Crystal  Space group  Theory  Result
tetragonal La₂Pt₄GeSb₃  No. 115  r²SCAN  unscreened plasma energy of free electrons 3.97 eV; least unscreened plasma energy over polarisations 2.95 eV; lowest plasmon 14.54 eV; sunlight absorbed by an opaque piece 47 %; daylight through a 10 nm film 26 %; width of hyperbolic range 0.00 eV
hexagonal Hf₆MnSe₂  No. 189  r²SCAN  site moments (Mn) 2.07 μB